First-principles data

## VCoGe2 (space group No. 129)
r2SCAN results
volume: 13.4 Å³/atom

## Au4In3Sb (space group No. 13)
PBEsol results
remark: doubtful: it relaxed to a cell whose proportions differ from the given one's by over 8%
volume: 21.2 Å³/atom